DFT results

rev-vdW-DF2 predicts that an ordered monolayer of the carboxylic acid C7H6O2 (R-COOH → RCOO* + ½ H2, R = phenyl) on bare (0001)-oriented ruthenium surface (4.54 molecules/nm², 2 per cell) (remark: this kind of calculation missed its lab check; such changes were mostly too negative) has a coating-induced work function change of -1.83 eV.

optB88-vdW on rev-vdW-DF2 geometries gives an ordered monolayer of the silanetriol C2H8O3Si (O-H* + R-Si(OH)3 → O-Si(OH)2R* + H2O, R = ethyl) on hydroxylated (0001) surface of α-Al$_2$O$_3$ with a bridging OH coverage of 15.3 per nm² (3.41 molecules/nm², 2 per cell) (remark: this kind of calculation missed its lab check; such changes were mostly too negative; the silanes aren't cross-linked) a WF shift vs. uncoated substrate (flat-band vacuum-level step) of 1.43 eV.

BEEF-vdW on rev-vdW-DF2 geometries predicts that an ordered monolayer of the thiol C7H8S (R-SH → RS* + ½ H2, R = benzyl) on bare (111)-oriented copper surface (5.21 molecules/nm², 2 per cell) (remark: this kind of calculation missed its lab check; without the metal adatoms that real thiolates bind; such changes were mostly too negative) has a coating-induced work function change of -1.13 eV.

BEEF-vdW on rev-vdW-DF2 geometries predicts that an ordered monolayer of the thiol C18H38S (R-SH → RS* + H*, R = octadecyl, H* on a surface anion) on clean monoclinic HfO$_2$($\bar{1}$11) (2.29 molecules/nm², 1 per cell) (remark: this kind of calculation missed its lab check; such changes were mostly too negative) has a WF shift vs. uncoated substrate (flat-band vacuum-level step) of -0.81 eV.

r²SCAN+rVV10 on rev-vdW-DF2 geometries gives an ordered monolayer of the carboxylic acid C11H5F17O2 (R-COOH → RCOO* + ½ H2, R = 1H,1H,2H,2H-perfluorodecyl) on bare Mo(110) (2.86 molecules per nm², 1 per cell) (remark: this kind of calculation missed its lab check; such changes were mostly too negative; a carboxylate has bent over, and binds through its carbon too) a coating-induced work function change of 0.63 eV.

optB88-vdW on rev-vdW-DF2 geometries gives an ordered monolayer of the thiol C11H24S (R-SH → RS* + ½ H2, R = undecyl) on bare (110)-oriented tungsten surface (3.54 molecules/nm², 1 per cell) (remark: this kind of calculation missed its lab check; such changes were mostly too negative; noisy by about 0.05 eV) a coating-induced work function change of -1.73 eV.

r²SCAN+rVV10 on rev-vdW-DF2 geometries predicts that an ordered monolayer of the thiol C6HF5S (R-SH → RS* + H*, R = pentafluorophenyl, H* on a surface anion) on bare (111) surface of Cu$_2$O (3.23 molecules/nm², 2 per cell) (remark: this kind of calculation missed its lab check; such changes were mostly too negative; a non-stoichiometric surface may be more stable; the molecules pull a cation off the surface, and may etch it) has a WF shift vs. uncoated substrate (flat-band vacuum-level step) of 0.05 eV.

optB88-vdW on rev-vdW-DF2 geometries gives an ordered monolayer of the thiol C2H6S (R-SH → RS* + ½ H2, R = ethyl) on bare (0001)-oriented cobalt surface (5.44 molecules/nm², 2 per cell) (remark: this kind of calculation missed its lab check; such changes were mostly too negative; noisy by about 0.05 eV) a coating-induced work function change of -1.72 eV.